DFT results

PBEsol predicts that diffusion of the Sc self-interstitial along the coincidence interface of Al3Sc(111) with Si-terminated 3C-SiC(111) (4:13 surface unit cells, twist angle 13.9°, in-plane strain in SiC of 4.1% and 4.1%) (remark: the same calculation in r2SCAN missed its lab check; an idealized interface; the defect's lowest form includes an antisite, and might come apart) has a ΔE_seg (reference: same defect in bulk Al3Sc, negative = segregation favored) of -2.36 eV.

r2SCAN predicts that diffusion of the pair of substitutional S and a vacancy on Al sites along the Σ5 (210)[001] symmetric tilt grain boundary in L12 Al3Sc (remark: not checked against measurements) has a ΔE_seg (reference: same defect in bulk Al3Sc, negative = segregation favored) of -2.35 eV.

r2SCAN predicts that diffusion of the Al vacancy along the coincidence interface of Al3Sc(111) with N-terminated WC-type TaN(0001) (1:4 surface unit cells, twist angle 0°, in-plane strain in TaN of -1.6% and -1.6%) (remark: this method missed its lab check; an idealized interface) has a ΔE_seg (reference: same defect in bulk Al3Sc, negative = segregation favored) of -0.74 eV.

PBEsol gives diffusion of the Sc vacancy along the coincidence interface of Al3Sc(111) with N-terminated TiN(111) (1:4 surface unit cells, twist angle 0°, in-plane strain in TiN of -3.4% and -3.4%) (remark: the same calculation in r2SCAN missed its lab check; an idealized interface) a ΔE_seg (reference: same defect in bulk Al3Sc, negative = segregation favored) of -0.26 eV.